First-principles data

sapphire (Al2O3), Cu replacing Al (Cu_{Al}), charge -1, spin 1/2, about C1 symmetry, nucleus: Al with 6 O at 1.84 to 1.98 Å, 3.54 Å from the atom with the most spin by r2SCAN on HSE06 geometries (remark: the isotropic part lacks core polarization) => isotropic ²⁷Al hyperfine coupling a 2.80 MHz, axial ²⁷Al hyperfine coupling b (A∥ = a + 2b) 0.82 MHz